grain-boundary diffusion of Zn along the (11-24)[1-100] symmetric tilt boundary of hcp Ru was studied in DFT-PBEsol (remark: the same calculation in r2SCAN missed its lab check), where its Arrhenius activation energy for diffusion along [1-100], including any point-defect formation term equals 3.00 eV, its Arrhenius activation energy for diffusion along [22-4-3], including any point-defect formation term equals 2.66 eV, its activation energy difference relative to bulk diffusion, along the easiest direction equals -2.33 eV and its segregation-corrected activation energy difference, Qgb + E_seg − Q_bulk (easiest direction) equals -3.08 eV.